With HSE06, we obtain for a (100)-oriented Pb3S2Se surface in Immm (4.2 Å thin film) an E_vac − E_VBM of 5.16 eV. Calculations on the point defect Va_Ta^{0} (site 1 of 2) in Ta3Mo in Immm (supercell size: 36 atoms, chemical potential limit: Ta-rich) with SOGGA (remark: doubtful: it includes the strain energy of another functional's geometry) yield a defect formation energy of 4.80 eV. With LDA+U, we obtain for the point defect Cu_Pd (site 2 of 2) in Ba2CaPd3O6 in Fmmm (1 of 6 replaced) a net magnetic moment of the simulation cell (spin only) of 1 Bohr magnetons and a maximum local spin moment of 0.554 Bohr magnetons. Calculations on TiNb6Ga in Amm2 with r2SCAN+rVV10 yield a DOS within ~0.4 eV of E_F of 0.990 states/eV per atom. With WC, we obtain for ScGe in Pnma (remark: doubtful: it includes the strain energy of another functional's geometry) an E_form of -0.91 eV per atom. With PBEsol+SOC, we obtain for a (11-20)-oriented Co3Al surface in P-6m2 (3.8 Å thin film) a magnetization M of 1.15 μB/atom. With PBEsol+D3(BJ), we obtain for a (11-20)-oriented Mg2Cd3S5 surface in R-3m (3.8 Å thin film) an E_vac − E_VBM of 5.53 eV. Calculations on BeHg3Te3S in R3m with r2SCAN yield a CBM effective mass of 0.07 m_e. Calculations on Be substituting for Si in TaSi2 in P3112 (1 in 18) with PBEsol yield a DOS within ~0.4 eV of E_F of 0.280 states/eV per atom. Calculations on a (100)-oriented Hf2NiZnN surface in P4/nmm (11.9 Å thin film) with SevenNet-0 (machine-learned potential) yield a surface energy per unit area of 1.13 J m-2. Calculations on the point defect Va_Ba^{0} in Ba3Bi4O12 in Im-3 (38-atom supercell) with PBEsol yield a DOS within ~0.4 eV of E_F of 0.162 states/eV per atom. Calculations on the point defect Zr_Hf^{0} in MgHfZr6 in P4/mmm (32-atom supercell) with r2SCAN yield a DOS within ~0.4 eV of E_F of 1.159 states/eV per atom.